With r2SCAN+rVV10, we obtain for Cs3Tb3NpS8 (space group R-3m) a Np-site m_spin magnitude (incl. SOC, excl. 4f moments) of 2.81 Bohr magnetons.